Calculated properties

## SrCu2Ga [R-3m], (10-10) top surface, current in that plane and perpendicular to [-12-10], single crystal with fully diffuse surfaces
r2SCAN + a Boltzmann size-effect model results
remark: not checked against measurements; its bulk resistivity comes from a calculation that missed its lab check
square-wire resistivity at 295 K and 5 nm linewidth: 230 μΩ·cm
square-wire resistivity at 295 K and 10 nm linewidth: 159 μΩ·cm
square-wire resistivity at 295 K and 20 nm linewidth: 119 μΩ·cm

## Heusler InAg₂Li, averaged over orientations, single crystal with fully diffuse surfaces
PBEsol + a Boltzmann size-effect model results
remark: not checked against measurements; its bulk resistivity comes from a calculation that missed its lab check
square-wire resistivity at 295 K and 5 nm linewidth: 24.8 μΩ·cm
square-wire resistivity at 295 K and 10 nm linewidth: 15.8 μΩ·cm
square-wire resistivity at 295 K and 20 nm linewidth: 11.2 μΩ·cm
square-wire resistivity at 295 K and 50 nm linewidth: 8.47 μΩ·cm